First-principles data

CsAlO₂ (No. 227), neutral Al vacancy, 32-atom cell by DFT-PBE → M_tot per cell 2.999 Bohr magnetons, highest spin moment of any atom 0.529 Bohr magnetons
VO (No. 166), vanadium-site Cr, 1 in 16 by DFT-PBE → M_tot per cell 1 Bohr magnetons, highest spin moment of any atom 2.765 Bohr magnetons
ordered Cd₀.₅Zn₀.₅O (No. 156), neutral Cd vacancy, 36-atom cell by PBEsol+D3(BJ) (remark: doubtful: the moment doesn't fit the electron count, so bands are partly filled on this k-mesh) → M_tot per cell 1.856 Bohr magnetons, highest spin moment of any atom 0.321 Bohr magnetons
Zn₃P₂S₈ (No. 118), Zn-site Ga (site 2 of 2), 1 in 6 by DFT-PBEsol (remark: doubtful) → M_tot per cell 0.083 Bohr magnetons, highest spin moment of any atom 0.028 Bohr magnetons
ordered Ga₀.₅Al₀.₅Sb₀.₂₅P₀.₂₅As₀.₅ (No. 42), neutral P vacancy, 32-atom cell by DFT-PBEsol (remark: doubtful) → M_tot per cell 0.257 Bohr magnetons, highest spin moment of any atom 0.013 Bohr magnetons
Mg3Zn3S5Se (P3m1), Sb substituting for Zn (site 1 of 3), 1 in 12 by RPBE (remark: doubtful) → M_tot per cell 0.997 Bohr magnetons
Al₄P₃N (No. 215), P-site Se, 1 in 12 by DFT-PBE (remark: doubtful) → M_tot per cell 0.327 Bohr magnetons, highest spin moment of any atom 0.007 Bohr magnetons
YSc3InN5 (Imm2), neutral Sc vacancy (site 2 of 3), 30-atom cell by DFT-r2SCAN (remark: doubtful: the moment doesn't fit the electron count, so bands are partly filled on this k-mesh) → M_tot per cell 2.342 Bohr magnetons, highest spin moment of any atom 0.284 Bohr magnetons